First-principles data

We ran optB88-vdW//r²SCAN+rVV10 on an inhibitor layer of iodoethane (bound by EtI → C2H5* + I*) on clean TiN(100) surface (1.78 nm² of surface per supercell) (remark: r2SCAN+rVV10 missed its lab check on layers' densities and losses; its electronic state is in doubt) and found that its reaction energy per added molecule (from 0 to 0.6 per nm²) is -1.99 eV.
When the reaction Hf(NMe2)4 → Hf(NMe2)3* + NMe2* (Hf(NMe2)4 = tetrakis(dimethylamido)hafnium) at a full inhibitor layer of diethyl disulfide (bound by Et2S2 → 2 C2H5S*; 2.7 per nm²), less one molecule per cell, on bare W(110) (1.48 nm² cell, gas at 10 Pa) is calculated with transition-state theory on optB88-vdW//r²SCAN+rVV10 (remark: not checked against measurements; an unconfirmed saddle; the inhibitors move aside, over an unknown barrier; the product can fall back, so it assumes a further step that takes 1 s; the reference layer relaxed to a lower form; with estimated vibrations), the log10 of the net rate per site in s⁻¹, ignoring competing reactions (150 °C) is -11.4, the log10 of the net rate per site in s⁻¹, ignoring competing reactions (250 °C) is -13.0 and the log10 of the net rate per site in s⁻¹, ignoring competing reactions (350 °C) is -14.1.